DFT results

Calculations on crystalline Al3Tc on amorphous Al2O3 with r2SCAN meta-GGA (remark: a learned potential made the glass) yield a metal work function after separation from the dielectric of 4.287 eV and an unrelaxed work of separation of 2.240 J/m².

Calculations on an amorphous Mg0.8Ti0.2O1.2/GaN stack with r2SCAN meta-GGA (remark: a learned potential made the glass) yield a density of the dielectric of 3.196 g/cc and an insulator's high-frequency relative permittivity ε_∞ of 3.314.

With r2SCAN+rVV10 with HSE06 band edges, we obtain for the TaN(10-11) (P-62m)/CsPbF3(100) (Pm-3m) interface (remark: this method failed a lab check: a barrier's change between two metals on one substrate) a p-type Schottky barrier height of 1.48 eV.

With r2SCAN+rVV10 with HSE06 band edges, we obtain for a PbTiO3(100) (P4mm)/GaP(110) (F-43m) heterostructure a valence-band offset (PbTiO3 minus GaP) of -0.77 eV and a conduction-band offset (PbTiO3 minus GaP) of -0.12 eV.